First-principles data

Compound & Method & Magnitude of the electric dipole moment, μ [D] & E$_{HOMO}$ [eV] & Theoretical ε$_{LUMO}$ − ε$_{HOMO}$ [eV] & ZPE [kJ mol⁻¹] & S⦵ at 298 K [J/(mol K)] \\
\hline
gaseous Mo(C6H6)(CO)3 & PBE0-D3(BJ) & 5.93 & -6.12 & 4.68 & 336.4 & 447 \\